Calculated properties

At the DFT (r2SCAN) level, YMn2Ga2C (P4/mmm) shows a Re ε_r at 633 nm wavelength of 0.01 and an optical dielectric constant (imaginary part, 633 nm) of 24.

At the r2SCAN+rVV10 level, Y6Te2Se (C2/m) shows a Fermi-level density of states of 0.55 per eV per atom.

At the r2SCAN + spin-orbit coupling level, ZrAgCsSeS2 (P21/m) shows a SOC-induced valence-band spin splitting of 0.00 meV, a spin-splitting parameter α of the valence band of 0.00 eV Å, a spin splitting of the conduction band of 0.00 meV and a linear spin-splitting coefficient of the conduction band of 0.00 eV Å.

According to r2SCAN+rVV10, In2PdBiS6 (P21/m) has an electron occupation of the 6s subshell per bismuth atom of 1.9, a normalized first moment of the occupied Bi 6s projected density of states about E_F of -10.31 eV, an electron occupation of the 6p subshell per bismuth atom of 2.2, an electron occupation of the 4d subshell per palladium atom of 8.7, a normalized first moment of the occupied Pd 4d projected density of states about E_F of -3.51 eV and an electron occupation of the 5s subshell per indium atom of 0.9.